crystal, space group, case, theory, remark, result, experiment
MnFeCo3Ni3, P4mm, -, DFT (PBEsol), -, electronic DOS in a window of about ±0.2 eV centered on the Fermi energy 1.103 states/eV per atom; spin polarization near the Fermi level -26.38 %; maximum spin magnetic moment on a single atom 3.080 μ_B, -
PbSiGe2, "R3m, No. 160", in the unit cell of SnSiGe2, DFT (PBE), -, electronic DOS in a window of about ±0.2 eV centered on the Fermi energy 0.137 states/eV per atom, -
FeCo3 intermetallic, "Cmmm, No. 65", "[001] axis strained by +2.25%, remaining dimensions unchanged", DFT (PBE), -, electronic DOS in a window of about ±0.2 eV centered on the Fermi energy 1.016 states/eV per atom; average Fermi velocity 3.080 10⁵ m/s; spin polarization near the Fermi level -69.40 %; maximum spin magnetic moment on a single atom 2.541 μ_B, -
MnFePdNi5, P4/mmm, -2.25% biaxial strain in the (001) plane, DFT (PBEsol), -, electronic DOS in a window of about ±0.2 eV centered on the Fermi energy 0.787 states/eV per atom; spin polarization near the Fermi level -33.68 %; maximum spin magnetic moment on a single atom 3.178 μ_B; strain energy per atom 10.04 meV/atom; mean in-plane normal stress in the tension-positive convention -6.635 GPa, -
AuAgSn8, C222, -, optB88-vdW, -, electronic DOS in a window of about ±0.2 eV centered on the Fermi energy 0.489 states/eV per atom, -
BiMnO2S, P4mm, -, DFT (PBE), -, electronic DOS in a window of about ±0.2 eV centered on the Fermi energy 0.135 states/eV per atom; spin polarization near the Fermi level 100 %; maximum spin magnetic moment on a single atom 3.185 μ_B, -
TaSiAs, "P4/nmm, No. 129", -, DFT (r2SCAN), -, electronic DOS in a window of about ±0.2 eV centered on the Fermi energy 0.240 states/eV per atom, -
MgPtO2, R-3m, +2% uniaxial strain along [11-20], DFT (PBE), -, electronic DOS in a window of about ±0.2 eV centered on the Fermi energy 0.841 states/eV per atom; average Fermi velocity 2.452 10⁵ m/s; strain energy per atom 1.325 meV/atom; uniaxial stress (tension positive) 2.096 GPa, -
zirconium tin selenide ZrSnSe4, -, freestanding sheet, DFT (PBE), -, electronic DOS in a window of about ±0.2 eV centered on the Fermi energy 0.205 states/eV per atom, -
AlV4SiC2, "Pm, No. 6", pressurized to 20 GPa, DFT (PBEsol), -, electronic DOS in a window of about ±0.2 eV centered on the Fermi energy 0.522 states/eV per atom, -
ordered TiGe0.5Si1.5, "C2, No. 5", -, DFT (PBEsol), -, electronic DOS in a window of about ±0.2 eV centered on the Fermi energy 0.368 states/eV per atom, -
L12 Al3Lu, -, -, DFT (PBE), -, electronic DOS in a window of about ±0.2 eV centered on the Fermi energy 0.351 states/eV per atom, -
Fe2Pt3Ni3 intermetallic, "P4mm, No. 99", -, DFT (PBE), -, electronic DOS in a window of about ±0.2 eV centered on the Fermi energy 0.851 states/eV per atom; spin polarization near the Fermi level -55.34 %; maximum spin magnetic moment on a single atom 3.064 μ_B, -
ordered HfTe1.5S1.5, -, "freestanding sheet, in-plane ε_xx = ε_yy = +3%", DFT (PBEsol), -, "electronic DOS in a window of about ±0.2 eV centered on the Fermi energy 0.199 states/eV per atom; strain energy per atom 10.12 meV/atom; average in-plane stress σ_2D (+ tensile, − compressive) 1.799 N/m", -
ordered AlP0.5As0.5, "R-3m, No. 166", -, DFT-LDA, -, electronic DOS in a window of about ±0.2 eV centered on the Fermi energy 0.325 states/eV per atom; average Fermi velocity 7.164 10⁵ m/s, -
iron palladium, "Pm-3m, No. 221", -, WC, not the ground state, electronic DOS in a window of about ±0.2 eV centered on the Fermi energy 1.472 states/eV per atom; average Fermi velocity 2.782 10⁵ m/s; spin polarization near the Fermi level -82.50 %; maximum spin magnetic moment on a single atom 3.092 μ_B, "FePd (CuAuI type, P4/mmm): ordered moment = 2.85 μB (for Fe)"